Computed values

r2SCAN+rVV10 gives strontium peroxide (SrO2) (space group Pnma) a net magnetization of 0.00 μB per atom.

HSEsol predicts that AlGaCu2Te4 (space group I-4) has a net magnetization of 0.00 μB per atom.

r2SCAN+U predicts that LiGaGe2O6 (space group C2/c) has a net magnetization of 0.00 μB per atom.

r²SCAN predicts that RhBa4O6 (space group I4/mmm) (remark: the magnetic order is undecided) has a net magnetization of 0.10 μB per atom.

vdW-DF-cx gives NdAl2Ge2 (space group P-3m1) (remark: 4f moments left out) a net magnetization of 0.00 μB per atom.

rev-vdW-DF2 gives Y2SeI2 (space group R-3m) a net magnetization of 0.00 μB per atom.

r²SCAN gives ScIrSb (space group F-43m) a net magnetization of 0.00 μB per atom.

optB86b-vdW gives 1T-ZrTe2 (space group P-3m1) a net magnetization of 0.00 μB per atom.

HSE06 gives RbInW2O8 (space group P-3m1) a net magnetization of 0.00 μB per atom.

r2SCAN0 predicts that double perovskite LuBa2SbO6 has a net magnetization of 0.00 μB per atom.

r²SCAN gives In3Ce2Ge3 (space group Pmmm) a net magnetization of 0.00 μB per atom.

r²SCAN gives Zn2La (space group Imma) a net magnetization of 0.00 μB per atom.

PBEsol predicts that SnHo3N (space group Pm-3m) (remark: 4f moments left out) has a net magnetization of 0.00 μB per atom.

r²SCAN gives Y2SO6 (space group P2_12_12_1) a net magnetization of 0.00 μB per atom.

r²SCAN predicts that AlPd2La2 (space group C2/c) has a net magnetization of 0.00 μB per atom.

r2SCAN+U predicts that Cu2RaO3 (space group Cmmm) has a net magnetization of 0.00 μB per atom.